First-principles data

- V3AuCu [I4mm, #107]: r²SCAN+SOC calculated energy band gap 0.00 eV
- RbSnH [P21/m, #11]: HSE06 lowest optical-branch frequency at the BZ center (negative for an imaginary mode) 58.99 cm-1